Q: What does DFT-HSE06 give for the sodium silver manganese chloride Na₂AgMnCl₅ (space group Cmc2₁, no. 36)?
A: The magnitude of the largest Mn magnetic moment within atomic spheres is 4.44 Bohr magnetons.